Simulation summary

crystal, space group, system, theory, remark, strain normal to the (001) plane [%]
PtNi6Au, P4/mmm, -2.25% biaxial strain in the (001) plane, PBEsol, -, 2.715
tetragonal HfPd2In, #123, under biaxial strain of +1.6% in the (001) plane, r²SCAN, -, -1.771
Ag3Cu4, I4/mmm, -2% biaxial strain in the (001) plane, r²SCAN, -, 3.702
TiAl2, I41/amd, +2% biaxial strain in the (001) plane, r²SCAN, -, -1.169
tetragonal Ti2Pt2InSb, #122, under biaxial strain of +2.4% in the (001) plane, HSE06, -, -2.410
tetragonal ordered Ba0.5Sr0.5Co2P4, #123, under biaxial strain of +3% in the (001) plane, r²SCAN, -, -1.863
tetragonal AgAlGeO4, #82, under biaxial strain of -1.2% in the (001) plane, r²SCAN, -, 1.758
tetragonal CoSn4, #125, under biaxial strain of +0.5% in the (001) plane, PBEsol, -, -0.186
tetragonal Ba2IrO4, #139, under biaxial strain of +2% in the (001) plane, r²SCAN, -, -1.201
bilayer nickelate La326, -, under biaxial strain of +1.2% in the (001) plane, r²SCAN, -, -0.776
tetragonal Ba2Au4Zn3Ga, #115, under biaxial strain of +1.5% in the (001) plane, r²SCAN, -, -1.987
tetragonal MnPd3Zn4, #123, under biaxial strain of +1% in the (001) plane, PBEsol, -, -1.294
tetragonal NiSiP2, #115, under biaxial strain of +0.5% in the (001) plane, r²SCAN, -, -0.506
tetragonal Ni2AuZn, #139, under biaxial strain of -1.5% in the (001) plane, r²SCAN, -, 2.530
tetragonal La5Cd2Sn, #140, under biaxial strain of -1.2% in the (001) plane, r²SCAN, -, 1.329
K3Mg2F7, I4/mmm, -1% biaxial strain in the (001) plane, r²SCAN, -, 0.609
Sc2Pd3Ag, P4mm, -1% biaxial strain in the (001) plane, r²SCAN, -, 1.143
tetragonal ordered Sn0.2Si0.8, #119, under biaxial strain of -1% in the (001) plane, r²SCAN, -, 0.756
tetragonal ScTa2Ga4, #139, under biaxial strain of -0.75% in the (001) plane, r²SCAN, -, 0.406
FeGaO4, I41md, -1.6% biaxial strain in the (001) plane, r²SCAN, -, 1.081
tetragonal MnPt3Ni4, #123, under biaxial strain of -0.5% in the (001) plane, PBEsol, not the ground state, 0.813
BaNb5O8, P4/m, -0.75% biaxial strain in the (001) plane, r²SCAN, -, 0.221
tetragonal Pb2CdSSe2, #107, under biaxial strain of +0.8% in the (001) plane, r²SCAN, -, -0.317
tetragonal EuSrTi2O6, #121, under biaxial strain of -1.5% in the (001) plane, PBEsol, -, 1.141
tetragonal Cu2CrGeSe4, #121, under biaxial strain of -1.5% in the (001) plane, PBEsol, -, 2.452
TiCo4Ge3, I4/mmm, +1.2% biaxial strain in the (001) plane, PBEsol, -, -1.488
tetragonal Fe5PtCoNi3, #99, under biaxial strain of -0.8% in the (001) plane, PBEsol, -, 0.959
tetragonal ordered V3Al0.5Ga0.5, #115, under biaxial strain of -1% in the (001) plane, PBEsol, -, 2.131
gamma-zirconium monohydride, #131, under biaxial strain of -0.8% in the (001) plane, r²SCAN, -, 0.720
tetragonal La2Sb, #139, under biaxial strain of +1.2% in the (001) plane, r²SCAN, -, -0.714
tetragonal ordered MgTiIrIn0.5Al0.5, #115, under biaxial strain of +0.5% in the (001) plane, HSE06, -, -0.678
tetragonal Zr8C4O, #115, under biaxial strain of +1.5% in the (001) plane, r²SCAN, -, -0.978